DFT results

DFT-HSE06 gives Ba3Mg4Zn2Sb6 (space group P31m) a calculated electronic band gap of 1.16 eV.
TM gives BaIrAlO6 (space group P312) a calculated electronic band gap of 0.00 eV.
HSE03 gives Y3ScAg2 (110) (space group P4/mmm) (7.5 Å film) a calculated electronic band gap of 0.00 eV.
DFT-HSE06 predicts that the (110) surface of FeRh2Al3 (space group P4/mmm) (8.3 Å film) has a calculated electronic band gap of 0.00 eV.